DFT results

formula  space group  theory  cell volume per atom [Å3/atom]
ThAlTlS4  P2_1/m  r²SCAN+rVV10  25.3
Rh3ZrY2  P-3m1  DFT (r2SCAN)  19.2
Bi3InRh4Sr2  P-4m2  DFT (r2SCAN)  23.5
CeNa2Rb2S4  C2/m  r²SCAN+rVV10  27.2
FeMnN2  I-42d  DFT (r2SCAN)  10.8
Pt7Ni4Fe  P-1  DFT (r2SCAN)  13.7
AgPt5Y6  Immm  DFT (r2SCAN)  21.5
Al7Ag2Mg3  R-3m  DFT (r2SCAN)  18.3
PtLa2NaO6  P2_1/c  DFT (r2SCAN)  13.4
L21 GaTaFe2  -  DFT (r2SCAN)  13.3
Cs3LaSm2Te6  C2/m  r²SCAN+rVV10  41.0
ZnRh12Fe3  P4/mmm  DFT (r2SCAN)  13.5
Nb2VGe6  C222  DFT (r2SCAN)  15.7
PaCsGeO5  C2/c  DFT (r2SCAN)  17.6
BaMnS3  C2/c  DFT (r2SCAN)  22.4
La6GeTe5  C2/m  r²SCAN+rVV10  33.3
AuFe4Ti5  P4/mmm  DFT (r2SCAN)  14.2
MgPdPtAg  Pmmm  DFT (r2SCAN)  15.8
SnCrMnO6  P4_2nm  r²SCAN+U  10.2
BaPdCuSn2  I-4m2  DFT (r2SCAN)  24.6
GaCmO3  Pnma  DFT (r2SCAN)  11.5
Np2LiKSe4  Cmcm  r²SCAN+rVV10  27.6
Ga2Pt2La  I4/mmm  DFT (r2SCAN)  19.8
Ag3BaSb2  P-3m1  r²SCAN+rVV10  25.6